Computed values

(10$\bar{1}$0) InLaO$_6$Te surface in P312, No. 149, outermost layer In, subsurface 2 O, from the bulk band edges | HSE06 | electron affinity 2.60 eV